| formula | symmetry | system | functional | remark | result |
|---|---|---|---|---|---|
| Hf0.5Zr0.5O2 in the polar orthorhombic Pca2_1 structure with Al replacing 6.25% and Y replacing 6.25% of the cations, charge-balanced by vacancies on 3.12% of the O sites | - | zero stress, single Hf14Zr14Al2Y2O62 SQS, single domain, axis 1 ∥ long axis, axis 3 ∥ P (fluorite reference) | HSE06 | not checked against measurements; uncertain, as one strain is very soft | piezoelectric modulus d33 -3.7 pm/V; piezoelectric modulus d31 2.9 pm/V; piezoelectric modulus d32 -5.3 pm/V; piezoelectric modulus d15 -4.0 pm/V; piezoelectric modulus d24 26.7 pm/V |
| amorphous phase of In-Ga-Zn-O with 10:1:1 cation stoichiometry | - | O atom (neighbours In at 2.13 Å (which has 5 O), In at 2.15 Å (6 O), In at 2.19 Å (5 O), Zn at 2.24 Å (4 O)), non-defective cell, melt-quench realization 2, spectrum broadened by 1 eV, photon energies calibrated using the experimental ZnO peak | r2SCAN with a full core hole | such values missed their lab check; a learned potential made the glass | O K-edge absorption onset at a cross section of 0.25 Mb 531.63 eV; spectral centroid Ec of the oxygen K-edge absorption in the range 528 to 548 eV 538.22 eV; 1st peak energy in O K-XANES (of 2 peaks) 533.8 eV; O K-edge photoabsorption peak location (no. 2 of 2) 537.4 eV |
| boron nitride | No. 216 | Ni atom occupying a B lattice site, charge q = 0, 2S = 3, n_def = 1×10²⁰ cm⁻³ | r2SCAN + T-matrix and Boltzmann transport | this method missed its lab check; leaves out scattering by the defect's spin or reorientation | lattice thermal conductivity at room temperature with a boundary scattering length of 20 nm 56.6 W/m·K; lattice thermal conductivity at room temperature with a boundary scattering length of 100 nm 137 W/m·K; lattice thermal conductivity at room temperature with a boundary scattering length of 1000 nm 236 W/m·K |
| amorphous oxide of In and Zn in the atomic ratio 1:1 | - | Zn atom (bonded to 4 O at 1.96 to 2.03 Å), no defects, quench #1 | r2SCAN with semicore states | such values missed their lab check; a learned potential made the glass | C_Q(⁶⁷Zn) 10.1 MHz |
| Mo native oxide, modeled as a-MoO3 with 4.1 OH/nm² | - | reaction hexyne → C6H10* (in which its C bonds to the surface's O; hexyne = 3-hexyne), at a gas pressure of 10 Pa, in a 1.46 nm² simulation cell | transition-state theory on rev-vdW-DF2//r2SCAN+rVV10 | this method missed its lab check on sticking probabilities; one patch of a glass that a learned potential made; the path was followed in a higher electronic state; with estimated vibrations | log10 of the first-order rate constant for reaction of the adsorbed species, in s⁻¹, at 250 °C 3.0 |
| amorphous In-Ga-Zn oxide (In:Ga:Zn = 1:3:2) | - | Ga atom (with a share of the trapped electrons; neighbours O at 1.85, 2.01 and 2.08 Å; nearest metal Zn at 2.57 Å; 1.59 Å from the defect) at an O vacancy holding one H (charge -1; as H on metal; the missing O was bonded to 1 In, 1 Ga and 1 Zn; nearest metals Zn at 1.5 Å, Ga at 1.6 Å, In at 2.4 Å, Ga at 3.1 Å and Zn at 3.3 Å) | HSE06 ΔSCF on r2SCAN geometries | not checked against measurements; a learned potential made the glass; the structure isn't a minimum in HSE06; metals trap two of the electrons, and in HSE06 such forms are almost never as stable as charge +1; without the cell's charged background, about 0.2 eV higher per unit of positive charge | Ga 2p core-level binding energy shift relative to the Ga average in the defect-free film -0.52 eV |
| AlCl3 adsorbed on Si0.5Ge0.5(100)-(2×1), with one H on each dimer atom | - | coverage 0.82 per nm², intact | r2SCAN+rVV10 | one random arrangement of the alloy | adsorption-induced deformation energy of the surface 0.12 eV; deformation energy of the adsorbate 0.23 eV; ΔE_int of the deformed adsorbate and slab -1.17 eV; ΔEc,nl on adsorption (nonlocal dispersion term) -0.29 eV; ΔE_ZPE on adsorption 0.02 eV; ω_max of the adsorbate (harmonic) 581 1/cm |
| t-ZrO2 (110) slab in vacuum (P42/nmc, 8 cation layers) | - | indexed with a = 3.6 Å, b = 3.6 Å, c = 5.2 Å, coverage of 2 H2O per 26 Å² on each surface | r2SCAN+rVV10 | not checked against measurements; sensitive to the arrangement of H; the k-mesh can miss a band edge | E_vac − E_VBM averaged over both surfaces 5.98 eV; χ (mean of both faces) 1.38 eV; computed bandgap energy (counting any surface states) 4.6 eV |
| β-silicon nitride | - | Al atom occupying a Si lattice site complexed with a N-site vacancy, charge +1, spin 1/2, on the N site with 3 Si at a mean 1.73 Å, about Cs symmetry, nucleus: N with 3 Si at 1.69 to 1.77 Å, 1.69 Å from the atom with the most spin | HSE06 | this charge is never the stable one | nitrogen-14 hyperfine interaction tensor eigenvalue closest to zero 11.8 MHz; principal component of A(¹⁴N) with the second-largest magnitude 12.0 MHz; ¹⁴N hyperfine A-tensor eigenvalue with the largest absolute value 18.9 MHz; core spin-polarisation contribution to the ¹⁴N Fermi contact term -2.06 MHz |
| Si vacancy on the Si-terminated (111) surface of CsCl-type OsSi | - | most stable bulk-truncated termination | r2SCAN | not checked against measurements; this ideal face wouldn't be stable in equilibrium; uses lower magnetic states in which it wasn't relaxed | harmonic TST rate prefactor ν0 170 THz; abs(ν_imag) at the saddle point 2.9 THz |
| reaction Ti(N(CH3)2)* → Ti(CH3NCH2)* + H* on Si-terminated C54-TiSi2(111) | - | - | r2SCAN+rVV10//rev-vdW-DF2 | this method puts whole depositions too far uphill | reaction energy with each species adsorbed separately 0.52 eV |
| HfNiP | No. 62 | r2SCAN cell and atomic positions, with c > a > b | r2SCAN + Boltzmann transport with a constant relaxation time | this method missed its lab check on Hall coefficients for a constant mean free path; a component's sign depends on the scattering that is assumed | initial slope dρ_H/dB of the ordinary Hall resistivity for B ∥ a at 295 K (negative if electron-like) 2.27 ×10⁻¹⁰ m³/C; ordinary RH (B ∥ b, B → 0, 295 K) -0.325 ×10⁻¹⁰ m³/C; low-field ordinary Hall coefficient RH at 295 K for B ∥ c 5.88 ×10⁻¹⁰ m³/C; ordinary RH at 295 K (low-field limit, directional average, negative if electron-like) 2.61 ×10⁻¹⁰ m³/C |